Q: What does LDA give for SrBaHfSnO₆ (space group P4mm) (1 + 1 superlattice)?
A: The volume is 13.5 Å³/atom.

Q: What does vdW-DF-cx give for Co₂Ni₂SiGe₃ (space group Pm) (1 + 1 superlattice)?
A: The volume is 12.9 Å³/atom.

Task: estimate the PET-OMat-S (machine-learned potential) result for InGaSb2 (space group P3m1) (1 + 1 superlattice).
Answer: B_0 39 GPa

Q: What does HSE give for CsRbAu2Te2 (space group Pmm2) (1 + 1 superlattice)?
A: The calculated energy band gap is 1.66 eV.

Q: What does GGA-PBE give for Ga₂Al₂SiCO₂ (space group P3m1) (1 + 1 superlattice)?
A: The formation enthalpy is -0.58 eV atom⁻¹.

Task: estimate the r²SCAN result for Ga₄PAsBi₂ (space group Cm).
Answer: mean density of states in a window of roughly ±0.4 eV centred on E_F 0.095 states/eV per atom

Q: What does GGA-PBEsol give for Fe2TeSeS2 (space group Pm) (1 + 1 superlattice)?
A: The theoretical density is 6.773 g/cm³, the mean nearest-neighbour (NN) spacing is 2.287 Å, the cell parameter a is 4.699 Å, the b-axis lattice constant is 3.531 Å, the lattice parameter c is 5.653 Å and the β (conventional cell) is 91.83 degrees.

Task: estimate the WC result for Ru₂RhNiAl₄ (space group Pmm2).
Answer: mean density of states in a window of roughly ±0.4 eV centred on E_F 0.322 states/eV per atom

Task: estimate the GGA-PBE result for Be₄CuCd (space group F4̄3m) (remark: doubtful).
Answer: mean density of states in a window of roughly ±0.4 eV centred on E_F 0.158 states/eV per atom

Q: What does rev-vdW-DF2 give for a sheet of MoTe2 (two layers, parallel, Te over a hollow) (remark: doubtful)?
A: The ionization energy is 5.01 eV.

Q: What does PET-MAD-S 1.6 (machine-learned potential) give for In₂Ga₂P₂SbAs (space group P3m1) (1 + 1 superlattice)?
A: The volume is 25.7 Å³/atom.

Q: What does GGA-PBEsol give for Heusler VFe₂Al?
A: The volume is 11.2 Å³/atom.